Computed values

Task: estimate the r2SCAN-D4/SMD//B3LYP-D4 result for the wet-etch scission of the Si-N bond in the silicon oxynitride cluster Si(OSiH₃)(NH₂)₂-NHSiH₃ by HF plus H₃PO₄ (3 more waters included explicitly, 1 mol dm⁻³ etchant with its components already associated, proceeds associatively) (remark: this method missed its lab check).
Answer: Gibbs energy of the first transition state relative to the separated reactants (Si-F forms, 25 °C) -4.2 kJ/mol, Gibbs energy of the first intermediate relative to the separated reactants (adduct, 25 °C) -56.6 kJ/mol, Gibbs energy of the second intermediate relative to the separated reactants (adduct, 25 °C) -78.3 kJ/mol, Gibbs energy of the third transition state relative to the separated reactants (Si-O forms, 25 °C) -41.2 kJ/mol, Gibbs energy of the third intermediate relative to the separated reactants (adduct, 25 °C) -73.7 kJ/mol and Gibbs energy of the fourth transition state relative to the separated reactants (2 H transfers, 25 °C) -70.9 kJ/mol

Task: estimate the ωB97M-V/SMD//B3LYP-D4 result for the cleavage of the V–O bond by aqueous HF₂⁻ in the VO(OH)₂-OVO(OH)₂ cluster model of V₂O₅ (3 additional explicit water molecules, 1 M etchant, pathway in which the metal first binds the incoming group) (remark: this method missed its lab check; includes the metal's uptake of water; the metal may hold too few waters; forms with a further bridge, which can be much lower, were left out).
Answer: Gibbs energy of the first transition state relative to the separated reactants (V-F forms and H transfer, 25 °C) 28.6 kJ/mol, Gibbs energy of the first intermediate relative to the separated reactants (with the bond whole and a new group other than water on the metal, 25 °C) -10.4 kJ/mol, Gibbs energy of the second intermediate relative to the separated reactants (with the bond whole and a new group other than water on the metal, 25 °C) -8.4 kJ/mol and Gibbs energy of the third intermediate relative to the separated reactants (with the bond whole and a new group other than water on the metal, 25 °C) 7.4 kJ/mol

Task: estimate the LC-ωPBE-D3(BJ)/SMD//B3LYP-D4 result for the aqueous reaction Si(OH)₃-OH + H₃O⁺ (acid hydrolysis of the Si-O bond) (associative pathway, 4 additional explicit waters, etchant concentration 1 mol/L) (remark: this method missed its lab check; in ωB97M-V/SMD it lies below a neighboring minimum, so is no barrier from that side; probably too high, as the hydronium must stay beside the bond).
Answer: Gibbs energy of the first transition state relative to the separated reactants (Si-O forms and H transfer, 25 °C) 63.3 kJ/mol

Q: What does PBE0-D3(BJ)/SMD//B3LYP-D4 give for aqueous-phase acidic Si–Br hydrolysis with H₃O⁺ in a Si(SiH₃)₃–Br cluster representing silicon after halogen etching (1 further explicit water, etchant at 1 mol/L, associative path) (remark: this method missed its lab check; no saddle was found, so a constrained structure stands in for it; with so few waters the separated reactants lie too high, so the etchant seems too reactive)?
A: The Gibbs energy of the first transition state relative to the separated reactants (Si-O forms, 25 °C) is 87.0 kJ/mol and the Gibbs energy of the second transition state relative to the separated reactants (Si-Br breaks, 25 °C) is 123.1 kJ/mol.

Q: What does LC-ωPBE-D3(BJ)/SMD//B3LYP-D4 give for Si-Si bond cleavage in SiH(SiH₃)F-SiH₃ (a cluster model of silicon) by NH₂O⁻ in aqueous solution (associative pathway, 3 additional explicit waters, etchant concentration 1 mol/L) (remark: this method missed its lab check; no saddle was found, so a constrained structure stands in for it)?
A: The Gibbs energy of the first transition state relative to the separated reactants (Si-O forms, 25 °C) is 29.3 kJ/mol and the Gibbs energy of the second transition state relative to the separated reactants (Si-Si breaks, 25 °C) is 31.2 kJ/mol.

Task: estimate the PBE0-D3(BJ)/SMD//B3LYP-D4 result for the breaking of the Si-Ge bond in a cluster model of SiGe, Si(GeH₃)(SiH₃)(OH)-GeH₃, on reaction with HF in the aqueous phase (associative pathway, 3 additional explicit waters, etchant concentration 1 mol/L) (remark: this method missed its lab check; in ωB97M-V/SMD it lies below a neighboring minimum, so is no barrier from that side).
Answer: Gibbs energy of the first transition state relative to the separated reactants (Si-F forms and 2 H transfers, 25 °C) 57.6 kJ/mol

Q: What does ωB97M-V/SMD//B3LYP-D4 give for the cleavage of the Si–H bond in the silicon cluster model Si(SiH₃)₃–H by HF in aqueous solution (associative pathway, 2 additional explicit waters, etchant concentration 1 mol/L) (remark: this method missed its lab check; in ωB97M-V/SMD it lies below a neighboring minimum, so is no barrier from that side)?
A: The Gibbs energy of the first transition state relative to the separated reactants (Si-F forms and 2 H transfers, 25 °C) is 113.2 kJ/mol.

Task: estimate the r2SCAN-D4/SMD//B3LYP-D4 result for solution-phase oxidation of the Ge-Ge linkage of GeH₂(OH)-GeH₃ (a molecular cluster representing germanium) by H₂O₂ together with HCl in water (nonconcerted oxidation, 3 additional explicit H₂O, 1 M preformed etchant complex) (remark: this method missed its lab check; no saddle was found, so a constrained structure stands in for it).
Answer: Gibbs energy of the first transition state relative to the separated reactants (Ge-O forms, 25 °C) 29.8 kJ/mol

Task: estimate the LC-ωPBE-D3(BJ)/SMD//B3LYP-D4 result for the aqueous oxidation of the Si-Si bond of SiH-Si under the dimer of a nine-atom cage cut from Si(100) and capped with H (a cluster model of silicon) by peracetic acid (3 further explicit waters, etchant at 1 mol/L, multistep oxidation) (remark: this method missed its lab check; no saddle was found, so a constrained structure stands in for it).
Answer: Gibbs energy of the first transition state relative to the separated reactants (Si-O forms, 25 °C) 94.1 kJ/mol

Task: estimate the r2SCAN-D4/SMD//B3LYP-D4 result for the cleavage of the Ge–O bond by aqueous HF₂⁻ in the Ge(OH)F₂-OGe(OH)₃ cluster model of GeO₂ (associative pathway, 3 additional explicit waters, etchant concentration 1 mol/L) (remark: this method missed its lab check; no saddle was found, so a constrained structure stands in for it).
Answer: Gibbs energy of the first transition state relative to the separated reactants (Ge-O forms, 25 °C) -2.1 kJ/mol

Task: estimate the ωB97M-V/C-PCM//B3LYP-D4 result for the Ge-S bond-breaking step in wet etching of GeS₂ (modeled by the GeH₂(OH)-SGeH₃ cluster) by liquid water (in neat water with 3 additional explicit waters, associative route) (remark: this method missed its lab check; in ωB97M-V/SMD it lies below a neighboring minimum, so is no barrier from that side).
Answer: Gibbs energy of the first transition state relative to the separated reactants (Ge-O forms and 2 H transfers, 25 °C) 85.7 kJ/mol

Q: What does LC-ωPBE-D3(BJ)/SMD//B3LYP-D4 give for the aqueous cleavage of the Ge-Si bond of GeH(SiH3)2-SiH3 (a cluster model of SiGe) by NH2O⁻ (3 further explicit waters, etchant at 1 mol/L, direct path with no adduct) (remark: this method missed its lab check; no saddle was found, so a constrained structure stands in for it; in ωB97M-V/SMD it lies below a neighboring minimum, so is no barrier from that side)?
A: The Gibbs energy of the first transition state relative to the separated reactants (Ge-O forms and Ge-Si breaks, 25 °C) is 128.6 kJ/mol.